Computed values

Task: estimate the DFT-r2SCAN result for Y3ZnGa2 (P-3m1).
Answer: ρ 5.77 g/cc, energy relative to competing phases 56 meV atom⁻¹, cohesive energy of the solid 3.84 eV atom⁻¹ and D(EF) 0.52 per eV per atom

Q: What does DFT-r2SCAN give for Cu₅Au₆In intermetallic (No. 10)?
A: The V/N is 15.3 A^3/atom.

Task: estimate the r2SCAN+rVV10 result for TlLa4Te3 (I4/mmm).
Answer: bulk modulus 57 GPa

Q: What does DFT-r2SCAN give for a neutral vacancy on the oxygen sublattice (V_O) in lead mercury niobium oxide (Pb₃HgNb₂O₉) (No. 8) (O-rich chemical potentials)?
A: The defect formation energy is 1.42 eV.

Q: What does r2SCANh give for ZnHfN2 (P3m1)?
A: The computed energy band gap is 3.32 eV.

Q: What does DFT-PBEsol give for copper niobium oxide (CuNb₃O₈) (No. 14)?
A: The shear modulus of elasticity is 53 GPa and the Young's modulus is 141 GPa.

Q: What does DFT-r2SCAN give for BaGa₂GeS₆ (BGGS) (No. 1)?
A: The depth of the hole polaron level is 1.15 eV and the EST (hole) is 0.407 eV.

Task: estimate the r2SCAN+rVV10 result for the (100) facet of ordered Mg₀.₂Zn₀.₈Te (No. 119).
Answer: specific surface energy 0.44 J/m²

Task: estimate the DFT-r2SCAN result for PRhS (No. 198).
Answer: V/N 15.1 A^3/atom

Q: What does DFT-HSE06 give for Mg3HgS4 (P-43m)?
A: The computed energy band gap is 2.98 eV.

Task: estimate the DFT-HSE06 result for ordered In₁.₅Ga₀.₅O₃ (No. 206).
Answer: computed minimum vertical gap between the valence and conduction bands 2.83 eV and bandgap calculated with spin–orbit coupling (SOC) 2.75 eV

Q: What does DFT-r2SCAN give for a neutral S vacancy in Al2GeS (I-42d) (S-rich)?
A: The defect formation energy is 4.31 eV.